Calculated properties

When AlFr3Cl6 (space group P42/m) is calculated with a fit to the RPA's screening (on r²SCAN's bands), the inverse screening length is 1.27 Å⁻¹. We ran a fit to the RPA's screening (on r²SCAN's bands) on calcium azide (space group P-1) and found that its inverse screening length is 1.24 Å⁻¹. We ran a fit to the RPA's screening (on r²SCAN's bands) on In2SiCl6 (space group Fm-3m) and found that its inverse screening length is 1.25 Å⁻¹. When In2Na2GeSe6 (space group Cc) is calculated with a fit to the RPA's screening (on r²SCAN's bands), the inverse screening length is 1.13 Å⁻¹. We ran a fit to the RPA's screening (on r²SCAN's bands) on rock-salt magnesium sulfide and found that its inverse screening length is 1.28 Å⁻¹. When K2P3 (space group Fmmm) is calculated with a fit to the RPA's screening (on r²SCAN's bands), the inverse screening length is 1.15 Å⁻¹. When NO2 (space group R3m) is calculated with a fit to the RPA's screening (on r²SCAN's bands), the inverse screening length is 1.21 Å⁻¹. When SnP2Se6 (space group P-31c) is calculated with a fit to the RPA's screening (on r²SCAN's bands), the inverse screening length is 1.20 Å⁻¹. We ran a fit to the RPA's screening (on r²SCAN's bands) on calcium magnesium nitride (space group P-3m1) and found that its inverse screening length is 1.32 Å⁻¹. We ran a fit to the RPA's screening (on r²SCAN's bands) on SrBaPBr (space group R3m) and found that its inverse screening length is 1.16 Å⁻¹. When CdBe4Te5 (space group I-4) is calculated with a fit to the RPA's screening (on r²SCAN's bands), the inverse screening length is 1.20 Å⁻¹. We ran a fit to the RPA's screening (on r²SCAN's bands) on KNaB2F8 (space group R32) and found that its inverse screening length is 1.47 Å⁻¹.